| Formula | Symmetry | System | Theory | Remark | Result | measured |
|---|---|---|---|---|---|---|
| ZrSn$_{3}$O$_{8}$ | Cm | - | hybrid DFT (HSE06) | - | calculated band gap E$_{g}$ 3.85 eV | - |
| Ag$_{2}$SiS$_{3}$ | Cc | uniaxially strained by -2% along [010] | DFT (r2SCAN) | - | cell length a 6.684 Å; lattice parameter b 12.09 Å; c-axis lattice parameter 6.486 Å; crystallographic density D$_{x}$ 4.457 g/cm3; mean nearest-neighbor separation 2.241 Å; shortest Ag nearest-neighbour distance 2.501 Å | unstrained Ag2SiS3 (monoclinic, P21/c): density 4.3988 g/cm³ (calculated from X-ray cell) |
| AgAl$_{4}$Si | P4/mmm | - | AM05 | - | calculated band gap E$_{g}$ 0.00 eV | - |
| AuInGe$_{2}$O$_{6}$ | R3 | - | DFT (LDA) | doubtful: it includes the strain energy of another functional's geometry | formation energy per atom -1.38 eV/atom | - |